Simulation summary

Task: estimate the HISS result for missing O atom near the interface of an Al2SiO5 film on GaN(0001) (3.7 Å into a-Al2SiO5 from interface 2, N-face GaN(000-1)/a-Al2SiO5, site bonded to 1 Al and 1 Si) (remark: one site in one model; includes a wider rearrangement of the stack; not converged with the cell's size; a lower structure may be missing; the same calculation in HSE06 missed its lab check).
Answer: +2/0 trap level above the GaN valence band edge 3.63 eV

Task: estimate the HISS result for missing N atom near the interface of a Si3N4 film on GaN(1-100) (a-Si3N4 side, 5.2 Å from interface 2, site with 3 Si nearest neighbors) (remark: one site in one model; its rebonding leaves an atom further out short of a bond; the same calculation in HSE06 missed its lab check).
Answer: +3/+1 trap level above the GaN valence band edge 3.03 eV